DFT results

At the PBE0-D3(BJ) level, the gas-phase reaction TiF2 → TiF + F shows a d(Ti-F) to the leaving ligand in the reactant of 1.790 Å, a total Wiberg-Mayer bond index to the leaving ligand of 0.79, a relaxed force constant of the bond that breaks of 377 N/m, a q_Bader(leaving ligand) in the reactant of -0.73 e and a vertical electronic dissociation energy (unrelaxed fragments) of 609 kJ mol⁻¹.
According to PBE0-D3(BJ), the gas-phase reaction TiF(OMe)3 → Ti(OMe)3 + F has a d(Ti-F) to the leaving ligand in the reactant of 1.785 Å, a total Wiberg-Mayer bond index to the leaving ligand of 0.77, a relaxed force constant of the bond that breaks of 388 N/m, a q_Bader(leaving ligand) in the reactant of -0.69 e and a vertical electronic dissociation energy (unrelaxed fragments) of 603 kJ mol⁻¹.